r²SCAN+SOC predicts that a (110)-oriented GeSiC surface (space group I41md) (5.9 Å thin film) has an electron work function of 5.16 eV. HSE gives a (11-20)-oriented BaYZn2Ge2 surface (space group P-3m1) (8.5 Å thin film) an electron work function of 3.21 eV. HSE predicts that a (101)-oriented ordered Mg0.2Zn0.8Zr surface (space group P4/mmm) (9.7 Å thin film) has an electron work function of 3.83 eV. GGA-PBEsol gives a (001)-oriented CoPt5Ni6 surface (space group Immm) (11.2 Å thin film) an electron work function of 5.36 eV. GGA-PBEsol predicts that a (010)-oriented GaAl2As2Sb surface (space group Imm2) (6.2 Å thin film) has an electron work function of 4.82 eV. r²SCAN predicts that a slab cut parallel to the (100) plane of Sc3SiN (thickness t ≈ 9 Å (ordered-cell indices), Ga substitution at the outermost Sc sites) has an electron work function of 3.98 eV. mBEEF predicts that a (110)-oriented Mg4Ga2N surface (space group I41/amd) (7.5 Å thin film) has an electron work function of 3.79 eV. HISS gives the (001) surface of NpS2 (space group P4/nmm) (14.9 Å film) (remark: doubtful: this k-mesh is coarse for a metal) an electron work function of 5.65 eV.